First-principles data

MnNi2S3 (P-3m1)
functional: r2SCAN
shear modulus μ: 63 GPa
elastic modulus (E): 156 GPa

Ta2W3Si10 (C2/m), (010) surface
functional: r2SCAN
E_surf: 2.25 J/m2

Pt5SbTe2 (I4/mmm)
functional: r2SCAN+D4
formation energy from the elements: -0.22 eV atom⁻¹

PtMnO4 (I41md)
functional: HSE06
calculated minimum vertical gap between the valence and conduction bands: 1.57 eV